| Crystal | Symmetry | System | Method | Remark | Result |
|---|---|---|---|---|---|
| Cs₂Ca₂H₂Cl₃F | C2/m, no. 12 | - | HSE06 | - | crystallographic density D_x 3.020 g/cc; mean nearest-neighbor separation 2.662 angstrom |
| In₃GaAs₂Sb₂ | Pmm2, no. 25 | - | PBEsol | - | crystallographic density D_x 5.614 g/cc; mean nearest-neighbor separation 2.658 angstrom; unit cell dimension a 4.376 angstrom; cell length b 4.391 angstrom; lattice parameter c 12.43 angstrom; average nearest-neighbor distance at the 4-coordinate Ga site 2.600 angstrom |
| Ta₂IrAl₃ | P6₃/mmc, no. 194 | - | r2SCAN | - | crystallographic density D_x 11.52 g/cc; mean nearest-neighbor separation 2.629 angstrom; unit cell dimension a 5.132 angstrom; lattice parameter c 8.029 angstrom; average nearest-neighbor distance at the 6-coordinate Ir site 2.511 angstrom |
| Rb₂K₂HgP₂ | R3̄m, no. 166 | - | PBEsol | - | crystallographic density D_x 3.290 g/cc; mean nearest-neighbor separation 2.914 angstrom; unit cell dimension a 5.786 angstrom; lattice parameter c 26.73 angstrom; average nearest-neighbor distance at the 2-coordinate Hg site 2.393 angstrom |
| CuAgMgSiSe₂Te₂ | C2, no. 5 | - | HSE06 | - | crystallographic density D_x 4.994 g/cc; mean nearest-neighbor separation 2.464 angstrom; unit cell dimension a 8.411 angstrom; cell length b 11.72 angstrom; lattice parameter c 5.973 angstrom; conventional-cell β 134.0 ° |
| PdAgZnAl | P4̄3m, no. 215 | - | r2SCAN | - | crystallographic density D_x 8.545 g/cc; mean nearest-neighbor separation 2.626 angstrom; unit cell dimension a 6.200 angstrom |
| Zn8SeTe7 | Pmm2 | - | r2SCAN | - | crystallographic density D_x 5.580 g/cc; mean nearest-neighbor separation 2.599 angstrom; unit cell dimension a 4.289 angstrom; cell length b 8.578 angstrom; lattice parameter c 12.09 angstrom; average nearest-neighbor distance at the 4-coordinate Zn site 2.625 angstrom |
| RaIrNiSe₆ | P6̄m2, no. 187 | - | r2SCAN | doubtful: the cell's symmetry or starting geometry may have kept it from a lower structure | crystallographic density D_x 6.552 g/cc; unit cell dimension a 6.528 angstrom; lattice parameter c 6.528 angstrom |
| Fe₂AlGe | Pmmm, no. 47 | ordered, space group P4/mmm, 33% unlike pairs | PBEsol | - | crystallographic density D_x 7.675 g/cc; mean nearest-neighbor separation 2.442 angstrom |
| PdFe₂Te₄ | C2/m, no. 12 | - | PBEsol | - | crystallographic density D_x 8.404 g/cc; mean nearest-neighbor separation 2.578 angstrom; unit cell dimension a 13.03 angstrom; cell length b 3.880 angstrom; lattice parameter c 6.485 angstrom; conventional-cell β 118.6 ° |
| ZnIn₄P₄Te | R3m, no. 160 | - | r2SCAN | - | crystallographic density D_x 4.908 g/cc; mean nearest-neighbor separation 2.518 angstrom; unit cell dimension a 4.200 angstrom; lattice parameter c 51.57 angstrom; average nearest-neighbor distance at the 4-coordinate Te site 2.687 angstrom |
| Ca₂CeIr | Cmcm, no. 63 | - | PBEsol | - | crystallographic density D_x 5.909 g/cc; mean nearest-neighbor separation 2.829 angstrom; unit cell dimension a 3.864 angstrom; cell length b 12.57 angstrom; lattice parameter c 9.547 angstrom; average nearest-neighbor distance at the 2-coordinate Ce site 2.601 angstrom |
| RuFe₂AlC | P4/mmm, no. 123 | - | PBEsol | - | crystallographic density D_x 7.514 g/cc; mean nearest-neighbor separation 2.047 angstrom; unit cell dimension a 3.734 angstrom; lattice parameter c 3.990 angstrom; average nearest-neighbor distance at the 2-coordinate Fe site 1.867 angstrom |
| C₁₀H₁₄O₄Pt | P1̄, no. 2 | at 3 gigapascals | r2SCAN+rVV10 | - | crystallographic density D_x 2.886 g/cc; mean nearest-neighbor separation 1.171 angstrom; shortest C–neighbor distance in the first coordination shell 1.080 angstrom; longest C bond length in the first coordination shell 1.491 angstrom; (V − V_0)/V_0 -13.32 % |
| Al₂P₂SnO₈ | P3̄, no. 147 | - | r2SCAN+rVV10 | - | crystallographic density D_x 2.784 g/cc; mean nearest-neighbor separation 1.589 angstrom; unit cell dimension a 4.805 angstrom; lattice parameter c 10.82 angstrom; average nearest-neighbor distance at the 10-coordinate Al site 3.323 angstrom |
| LaScGeN₂O₂ | P3m1, no. 156 | - | r2SCAN | - | crystallographic density D_x 4.749 g/cc; mean nearest-neighbor separation 1.963 angstrom; unit cell dimension a 3.765 angstrom; lattice parameter c 9.016 angstrom; average nearest-neighbor distance at the 7-coordinate Sc site 2.325 angstrom |